Computed values

FeCaLiN2 (P3m1, trigonal) / DFT-r2SCAN / shear modulus 84 GPa / Young's modulus 205 GPa
Cs3Eu2Cl9 (P-3m1), (0001) surface / r2SCAN+rVV10 / surface energy 0.14 J/m²